We ran r2SCAN+SOC on LuCu5 (F-43m) and found that its density of states within about 0.4 eV of the Fermi level is 0.469 states/eV per atom.
When L11 PtCu (R-3m) is calculated with GGA-PBE, the density of states within about 0.4 eV of the Fermi level is 0.518 states/eV per atom.
We ran WC on TiTaMo6 (No. 123) and found that its density of states within about 0.4 eV of the Fermi level is 0.640 states/eV per atom.
We ran PBE+D3(BJ) on NbW2MoSe8 (No. 25) and found that its density of states within about 0.4 eV of the Fermi level is 0.282 states/eV per atom.
When W is calculated with r²SCAN, the density of states within about 0.4 eV of the Fermi level is 0.427 states/eV per atom, the shear modulus (Hill average) is 160.0 GPa, the Young's modulus (Hill average) is 411.5 GPa, the elastic constant C11 is 551.7 GPa, the elastic constant C12 is 204.3 GPa and the elastic constant C44 is 151.5 GPa. Experimentally, it has a shear modulus of 150 GPa, a Young's modulus of 410 GPa (wire), a C11 of 523 GPa (bcc, single crystal, 298 K), a C12 of 198 GPa (bcc) and a C44 of 151 GPa (bcc, single crystal, 298 K).
We ran GGA-PBEsol on Hf3VSi4Ge4 (No. 21) and found that its density of states within about 0.4 eV of the Fermi level is 0.305 states/eV per atom and its energy of mixing from VSiGe and HfSiGe in the F222 structure is 22.34 meV/atom.
We ran GGA-PBE on a substitutional zinc impurity at the titanium site (ZnTi) in CsCl-type CoTi (1 in 16) (remark: doubtful) and found that its density of states within about 0.4 eV of the Fermi level is 0.892 states/eV per atom, its net spin moment of the cell is 12.25 μB and its largest spin moment on one atom is 1.011 μB.
We ran GGA-PBE on neutral interstitial germanium (Ge(i)) in Si5C3Ge2 (No. 8) (30-atom cell) (remark: doubtful: the average over energy may be far from the value at the Fermi level itself, and can even change the other way) and found that its density of states within about 0.4 eV of the Fermi level is 0.169 states/eV per atom.
We ran optB88-vdW on a substitutional lead impurity at the gallium site (PbGa) (next to 3 P and 1 Sb) in In2Ga2PSb3 (No. 160) (25% Pb) and found that its density of states within about 0.4 eV of the Fermi level is 0.178 states/eV per atom.
We ran LDA on a neutral tellurium-site vacancy (VTe) (site 3 of 3) in HfSnTe3S (No. 6) (24-atom cell) and found that its density of states within about 0.4 eV of the Fermi level is 0.294 states/eV per atom.
When Ca4Si5Ge3 (No. 160) is calculated with AM05, the density of states within about 0.4 eV of the Fermi level is 0.273 states/eV per atom.
We ran LDA on InSbTe3 (No. 2) (remark: doubtful) and found that its density of states within about 0.4 eV of the Fermi level is 0.290 states/eV per atom.